Ga6Se3TeS2, two-dimensional crystal; GGA-PBEsol; ω_max(Γ) of the simulation cell 334.0 cm-1